DFT results

Q: What does DFT (PBE) give for NiPdGeSi (#6) (remark: doubtful: it includes the strain energy of another functional's geometry)?
A: The E_f is -0.38 eV per atom.

Q: What does SCAN give for silver subfluoride (Ag2F) (P-3m1) (remark: doubtful: it includes the strain energy of another functional's geometry)?
A: The E_f is -0.83 eV per atom.
As measured, it has a formation enthalpy of -210.9 kJ/mol, or -0.7286 eV/atom (298 K).

Task: estimate the PET-OMat-S (machine-learned potential) result for Al2InAs2P (#156).
Answer: E_f -0.41 eV per atom

Task: estimate the MACE-MPA-0 (machine-learned potential) result for a sheet of CdSiSeTe2 (remark: doubtful: it includes the strain energy of another functional's geometry).
Answer: E_f -0.08 eV per atom

Task: estimate the DFT (PBE) result for TiWO4 (#65).
Answer: E_f -2.39 eV per atom

Q: What does PBE+D3(BJ) give for MoNbSe2S2 (#8) (periodic 1/1 multilayer)?
A: The E_f is -0.92 eV per atom.

Q: What does DFT (PBE) give for Ni3Cu3Ir2 (#10) (periodic 1/1 multilayer)?
A: The E_f is 0.08 eV per atom.

Q: What does DFT (PBE) give for TaRuRhCo (Pmmm)?
A: The E_f is -0.32 eV per atom.

Q: What does DFT (PBEsol) give for Co2Al2WTi (#115) (periodic 2/2 multilayer) (remark: doubtful: it includes the strain energy of another functional's geometry)?
A: The E_f is -0.24 eV per atom.

Task: estimate the DFT (PBE) result for Na6ZnAl2 (C2/m).
Answer: E_f 0.10 eV per atom

Q: What does DFT (LDA) give for CsRbAu2Te2 (Pmm2) (1 + 1 superlattice) (remark: doubtful: it includes the strain energy of another functional's geometry)?
A: The E_f is -0.64 eV per atom.

Q: What does SevenNet-l3i5 (machine-learned potential) give for SrEuSi4 (I-4m2)?
A: The E_f is -0.44 eV per atom.

Task: estimate the DFT (PBEsol) result for AlGaNAs (#156).
Answer: E_f -0.26 eV per atom

Q: What does SCAN give for MoTaSe2S2 (#187) (periodic 2/2 multilayer) (remark: doubtful: it includes the strain energy of another functional's geometry)?
A: The E_f is -0.86 eV per atom.

Task: estimate the MS2 result for InCuAu2 (#47) (remark: doubtful: it includes the strain energy of another functional's geometry).
Answer: E_f -0.12 eV per atom

Task: estimate the DFT (r2SCAN) result for PbAl2BaSi (#156) (remark: doubtful: it includes the strain energy of another functional's geometry).
Answer: E_f -0.25 eV per atom

Task: estimate the DFT (PBE) result for Au2AgNaO2 (#67) (periodic 1/1 multilayer) (remark: doubtful: it includes the strain energy of another functional's geometry).
Answer: E_f -0.39 eV per atom

Q: What does PBE+D3(BJ) give for ZnCdC2O6 (R32) (2 + 2 superlattice) (remark: doubtful: it includes the strain energy of another functional's geometry)?
A: The E_f is -1.39 eV per atom.

Q: What does MACE-MPA-0 (machine-learned potential) give for NiCoPt2Fe2Mn2 (#6) (periodic 1/1 multilayer)?
A: The E_f is 0.01 eV per atom.

Task: estimate the DFT (LDA) result for NbTaN2 (#25) (periodic 2/2 multilayer) (remark: doubtful: it includes the strain energy of another functional's geometry).
Answer: E_f -1.75 eV per atom

Q: What does PW91 give for In2AlGaO6 (R3) (2 + 2 superlattice) (remark: doubtful: it includes the strain energy of another functional's geometry)?
A: The E_f is -1.97 eV per atom.

Task: estimate the PBE+D3(BJ) result for a nanosheet of zirconium ditelluride (ZrTe2).
Answer: E_f -0.73 eV per atom

Task: estimate the PBEsol+D3 result for a nanosheet of Ga2SeS.
Answer: E_f -0.60 eV per atom

Task: estimate the PET-OMAD-S (machine-learned potential) result for BiAg2Li4Sb (#115) (periodic 1/1 multilayer).
Answer: E_f -0.42 eV per atom

Task: estimate the DFT (PBE) result for Ta3CN2 (P-6m2) (remark: doubtful: it includes the strain energy of another functional's geometry).
Answer: E_f -0.88 eV per atom

Task: estimate the DFT (r2SCAN) result for BiAlO3 (R3m) (remark: doubtful: it includes the strain energy of another functional's geometry).
Answer: E_f -2.33 eV per atom

Task: estimate the MACE-MPA-0 (machine-learned potential) result for Cd4SrBaAs4 (#164) (periodic 2/2 multilayer).
Answer: E_f -0.64 eV per atom

Q: What does PET-OMAD-S (machine-learned potential) give for BiBa4Sb (#107) (periodic 1/1 multilayer)?
A: The E_f is -0.83 eV per atom.

Task: estimate the DFT (r2SCAN) result for ThGeTe (#139).
Answer: E_f -1.14 eV per atom

Q: What does PET-OMat-S (machine-learned potential) give for Cd2Hg2SeSTe2 (Pmm2) (1 + 1 superlattice)?
A: The E_f is -0.33 eV per atom.

Task: estimate the MACE-MPA-0 (machine-learned potential) result for Cd2ZnMgO4 (#8) (periodic 1/1 multilayer).
Answer: E_f -1.64 eV per atom

Task: estimate the MACE-MPA-0 (machine-learned potential) result for Zn2HgCdTe4 (#156) (periodic 1/1 multilayer).
Answer: E_f -0.40 eV per atom